gaseous PFCl⁺ (singlet, cation of: chlorofluorophosphorus) was studied in ωB97X-D3(BJ), where its zero-point energy equals 0.125 eV.

Within r²SCAN+rVV10//rev-vdW-DF2, scission of surface-bound CCHCCHC into surface-bound CCHC and CHC on Ru(0001) predosed with O to 9.8 atoms/nm² (supercell area of 1.02 nm²) (remark: not checked against measurements; the layer rearranges into a higher form than its reference, and a lower one may exist) is found to have a reaction energy (each species adsorbed separately) of 0.55 eV.

The nickel interstitial (Ni_i) in As2Se3 in No. 12 was studied in DD-RSH-CAM (remark: this charge state isn't settled), where its distance from the Ni atom to its nearest neighbour, Se (charge +2) equals 2.59 Å.

Within BEEF-vdW on rescaled rev-vdW-DF2 geometries, Hf in place of one Si atom in the top plane of the Si-terminated NbSi2(10-12) surface (remark: the same calculation in rev-vdW-DF2 missed its lab check on pure metals) is found to have a substitution energy (Hf taken from solid Hf, Si returned to solid Si) of 1.19 eV and a segregation energy (from the like site 4.1 Å deep, negative if this site is favored) of -0.33 eV.

An O atom (bonded to 1 In and 3 Zn; 2.77 Å from the defect) at an O vacancy holding one H (charge -1; as H on metal; the missing O was bonded to 1 In and 3 Zn; nearest metals Zn at 1.5 Å, Zn at 1.7 Å, Zn at 1.8 Å, Zn at 2.6 Å and Zn at 2.9 Å) in amorphous In-Zn oxide (In:Zn = 1:3) was studied in r2SCAN meta-GGA (remark: such values missed their lab check; a learned potential made the glass; metals trap two of the electrons, and in HSE06 such forms are almost never as stable as charge +1), where its quadrupole coupling C_Q of ¹⁷O equals 3.01 MHz and its field-gradient asymmetry η equals 0.20.

Within ωB97M-V//r²SCAN+rVV10, the reaction N-AlMe2* + N2H4 → N-AlMe(NHNH2)* + CH4 (co-reactant's ligand exchange; following N-H* + AlMe3 → N-AlMe2* + CH4; the grafted Al is bonded to one N and one NH2 of the surface) on AlN(10-10), with one NH2 on each top Al and one H on each top N (0.93 nm² cell) (remark: not checked against measurements) is found to have an adsorption energy before reaction (negative if bound) of -0.52 eV, a reaction energy (from the separated reactants to the separated products) of -0.49 eV, a reaction energy (from the separated reactants to the separated products, at the best site found) of -1.14 eV, a reaction energy (from the separated reactants to the adsorbed products, before desorption) of -0.67 eV and a desorption energy of the gaseous product of 0.17 eV.

the Mg_Ta defect 1.3 Å beneath the Al-terminated (110) surface of Al3Ta was studied in rev-vdW-DF2, where its height of Mg above the clean surface's top atoms equals -0.70 Å, its displacement of Mg from the lattice site equals 0.56 Å, its distance from Mg to the nearest Al equals 2.75 Å, its Bader charge of Mg equals 1.42 e and its largest displacement of a host atom equals 0.25 Å.

Within r²SCAN ΔSCF on r²SCAN+rVV10 geometries, an I atom (bonded to Hf) of intact adsorbed HfI4 on half-monolayer (2×1) phase of O in triply coordinated sites on Mo(110) (adsorption density 0.89 nm⁻²) (remark: its lab check passed, but had no case like this; a charge-transfer final state, so the main line may lie higher) is found to have a core-level I 3d5/2 binding energy (from the Fermi level, calibrated to one measured line) of 619.28 eV.

Within RPBE//r²SCAN+rVV10, the reaction H2O → OH* + H* (dissociative adsorption) on SiO2(0001) (α-quartz, bare, siloxane termination) (cell area 1.44 nm²) (remark: r2SCAN+rVV10 missed its lab check on barriers; may be largely strain; the products lie above the transition state; the saddle covers only part of the step) is found to have an activation barrier (from the adsorbed state) of 1.88 eV and a transition-state energy (relative to the separated reactants) of 1.90 eV.

Within PBE0-D3(BJ)//ωB97X-D3(BJ), gaseous Ti(SH)2 (name: bis(sulfanyl)titanium) (remark: not checked against measurements; a ground state's spin is unsure; not a one-electron transition, so may not be a spectrum's first strong band) is found to have an anion vertical detachment energy of 1.23 eV.

Within binary-encounter-Bethe (BEB) theory on Hartree-Fock orbitals with an ωB97M-V threshold, gaseous AsHMe2 (name: dimethylarsine) (remark: not checked against measurements) is found to have an electron-impact ionization rate coefficient (Maxwellian electrons, kT = 2 eV) of 3.8e-16 m³/s, an electron-impact ionization rate coefficient (Maxwellian electrons, kT = 3 eV) of 2.7e-15 m³/s, an electron-impact ionization rate coefficient (Maxwellian electrons, kT = 5 eV) of 1.6e-14 m³/s and an electron-impact ionization rate coefficient (Maxwellian electrons, kT = 10 eV) of 7.8e-14 m³/s.

An In atom (bonded to 6 O; 2.28 Å from the defect) at an O vacancy (charge +2; the missing O was bonded to 1 In and 3 Zn; nearest metals Zn at 2.0 Å, Zn at 2.1 Å, In at 2.3 Å, Zn at 2.6 Å and In at 3.2 Å) in glassy InGaZnO4 was studied in HSE06 on r²SCAN geometries (remark: such values missed their lab check, which had only other elements; a learned potential made the glass), where its quadrupole coupling C_Q of ¹¹⁵In equals 325 MHz.